Compound  Space group  Functional  Reflectance at a wavelength of 450 nm [%]  Reflectance at a wavelength of 550 nm [%]  Reflectance at a wavelength of 633 nm [%]  Reflectance at a wavelength of 650 nm [%]
orthorhombic YZrSi2  Amm2  r²SCAN  45  43  45  45
orthorhombic SrRhAl2  Cmcm  r²SCAN  38  49  61  62
tetragonal Ni5ZnSe  P4/mmm  r²SCAN  56  66  69  69
Ba2RhPtBi4  Amm2  r2SCAN+rVV10  42  45  49  50